Calculations on the (100) surface of CuAl5 (space group Cmmm) (3.9 Å film) with DFT (PBEsol) yield a mean distance to the closest neighbouring atom of 2.594 Å, a slab thickness d between the centres of the outermost atoms of 2.827 Å and a minimum nearest-neighbour distance of 2.553 Å.
Calculations on 3R-CuInO₂(11-20) surface (5.0 Å film) with DFT (PBEsol) yield a mean distance to the closest neighbouring atom of 1.883 Å, a slab thickness d between the centres of the outermost atoms of 3.250 Å and a minimum nearest-neighbour distance of 1.788 Å.
Calculations on CuO(101) surface (space group P4₂/mmc, #131) (5.0 Å film) with DFT (PBEsol) yield a mean distance to the closest neighbouring atom of 1.837 Å, a slab thickness d between the centres of the outermost atoms of 3.491 Å and a minimum nearest-neighbour distance of 1.811 Å.
With DFT-LDA, we obtain for the (11-20) surface of RbLaF4 (space group R-3m) (8.3 Å film) a mean distance to the closest neighbouring atom of 2.355 Å, a slab thickness d between the centres of the outermost atoms of 6.479 Å and a minimum nearest-neighbour distance of 2.226 Å.
With r2SCAN meta-GGA, we obtain for TiTaCoAl₃(010) surface (space group Amm2, #38) (5.5 Å film) a mean distance to the closest neighbouring atom of 2.598 Å, a slab thickness d between the centres of the outermost atoms of 3.987 Å and a minimum nearest-neighbour distance of 2.441 Å.
With rVV10, we obtain for a sheet of NiPS4 (space group C2/m) (2 layers) a mean distance to the closest neighbouring atom of 2.107 Å, a geometric thickness (center to center of the outermost atoms) of 9.448 Å and a mean interlayer distance of 5.936 Å.
With DFT (PBEsol), we obtain for the (100) surface of LaCu2Si2 (space group I4/mmm) (6.2 Å film) a mean distance to the closest neighbouring atom of 2.514 Å, a slab thickness d between the centres of the outermost atoms of 4.303 Å and a minimum nearest-neighbour distance of 2.348 Å.
With DFT (PBE), we obtain for ZrTiO₄(100) surface (space group Pmn2₁, #31) (7.9 Å film) a mean distance to the closest neighbouring atom of 1.863 Å, a slab thickness d between the centres of the outermost atoms of 6.264 Å and a minimum nearest-neighbour distance of 1.804 Å.
Calculations on LiNiO₂(100) surface (space group C2/m, #12) (7.2 Å film) with DFT (PBE) yield a mean distance to the closest neighbouring atom of 1.857 Å, a slab thickness d between the centres of the outermost atoms of 6.930 Å and a minimum nearest-neighbour distance of 1.822 Å.
With PBE+D3(BJ), we obtain for an isolated sheet of TiSSe (space group P3m1, #156) (3 layers) a mean distance to the closest neighbouring atom of 2.453 Å, a geometric thickness (center to center of the outermost atoms) of 14.55 Å and a mean interlayer distance of 5.776 Å.
Calculations on an isolated sheet of MgCdCl₂Br₂ (space group Cm, #8) (1 layer) with PBE+D3(BJ) yield a mean distance to the closest neighbouring atom of 2.600 Å, a geometric thickness (center to center of the outermost atoms) of 3.179 Å, a cell parameter a of 3.814 Å and a lattice constant b of 6.619 Å.
With DFT (PBEsol), we obtain for CrZrN₂(110) surface (space group P4/mmm, #123) (6.6 Å film) a mean distance to the closest neighbouring atom of 2.129 Å, a slab thickness d between the centres of the outermost atoms of 4.530 Å and a minimum nearest-neighbour distance of 2.079 Å.
With r2SCAN meta-GGA, we obtain for α-Sr₂VO₄(001) surface (space group I4/mmm, #139) (6.3 Å film) a mean distance to the closest neighbouring atom of 2.136 Å, a slab thickness d between the centres of the outermost atoms of 3.960 Å and a minimum nearest-neighbour distance of 1.900 Å.
With DFT (PBEsol), we obtain for CoNiCu(100) surface (space group Imm2, #44) (4.9 Å film) a mean distance to the closest neighbouring atom of 2.365 Å, a slab thickness d between the centres of the outermost atoms of 3.826 Å and a minimum nearest-neighbour distance of 2.314 Å.
With DFT (PBEsol), we obtain for LaNi₂Ge₂(100) surface (space group I4/mmm, #139) (6.2 Å film) a mean distance to the closest neighbouring atom of 2.455 Å, a slab thickness d between the centres of the outermost atoms of 4.289 Å and a minimum nearest-neighbour distance of 2.255 Å.
Calculations on TaNiSi₂(100) surface (space group Pmn2₁, #31) (6.1 Å film) with DFT (PBE) yield a mean distance to the closest neighbouring atom of 2.391 Å, a slab thickness d between the centres of the outermost atoms of 4.348 Å and a minimum nearest-neighbour distance of 2.241 Å.